DFT results

| compound | system | theory | remark | energy referenced to oxygen adsorbed on the surface [eV] |
|---|---|---|---|---|
| atomic oxygen occupying a subsurface interstice of nickel/silicon-terminated NiSi(010) | axes b < a < c, O adlayer of 10.4 atoms/nm² (6 per cell), minimum-energy site at depth 2.15–4.3 Å for the most weakly bound atom, with the rest left on the surface | BEEF-vdW on rescaled rev-vdW-DF2 geometries | the same calculation in rev-vdW-DF2 missed its lab check on pure metals | 3.21 |